First-principles data

r²SCAN+SOC predicts that BaAuGa [Pnma] (remark: doubtful: it includes the strain energy of another functional's geometry) has a formation enthalpy of -0.6 eV atom⁻¹.